When gaseous Mo(SiH3)F5 (name: pentafluoro(silyl)molybdenum) is calculated with ωB97M-V without VV10//ωB97X-D3(BJ) (remark: not checked against measurements), the mean static electronic polarizability is 11.4 Å³.

When gaseous TaH2Cl2 (name: dichlorodihydridotantalum) is calculated with ωB97M-V without VV10//ωB97X-D3(BJ) (remark: not checked against measurements), the mean static electronic polarizability is 10.8 Å³.

When gaseous Hf(NH2)3(NMe2) (name: triamido(dimethylamido)hafnium) is calculated with ωB97M-V without VV10//ωB97X-D3(BJ) (remark: not checked against measurements), the mean static electronic polarizability is 15.8 Å³.

We ran ωB97M-V without VV10//ωB97X-D3(BJ) on gaseous Ru(CO)3(CNMe) (name: tricarbonyl(methyl isocyanide)ruthenium) (remark: not checked against measurements) and found that its mean static electronic polarizability is 18.8 Å³.

When gaseous AsH2(OtBu) (name: (tert-butoxy)arsine) is calculated with ωB97M-V without VV10//ωB97X-D3(BJ) (remark: not checked against measurements), the mean static electronic polarizability is 12.9 Å³.

We ran ωB97M-V without VV10//ωB97X-D3(BJ) on gaseous SnCp (name: (cyclopentadienyl)tin) (remark: not checked against measurements) and found that its mean static electronic polarizability is 16.2 Å³.

When gaseous Ge(NH2)4 (name: tetraaminogermane) is calculated with ωB97M-V without VV10//ωB97X-D3(BJ) (remark: not checked against measurements), the mean static electronic polarizability is 9.91 Å³.

We ran ωB97M-V without VV10//ωB97X-D3(BJ) on gaseous RhH(CO)4 (name: tetracarbonylhydridorhodium) (remark: not checked against measurements) and found that its mean static electronic polarizability is 14.2 Å³.

When gaseous [InCl3]2 (name: indium trichloride dimer) is calculated with ωB97M-V without VV10//ωB97X-D3(BJ) (remark: not checked against measurements), the mean static electronic polarizability is 22.2 Å³.

When gaseous GaH(OtBu) (name: (tert-butoxo)hydridogallium) is calculated with ωB97M-V without VV10//ωB97X-D3(BJ) (remark: not checked against measurements), the mean static electronic polarizability is 13.5 Å³.

We ran ωB97M-V without VV10//ωB97X-D3(BJ) on gaseous CFClBr (name: bromochlorofluoromethyl radical) (remark: not checked against measurements) and found that its mean static electronic polarizability is 7.58 Å³.

When gaseous NiH (name: nickel monohydride) is calculated with ωB97M-V without VV10//ωB97X-D3(BJ) (remark: not checked against measurements), the mean static electronic polarizability is 5.64 Å³.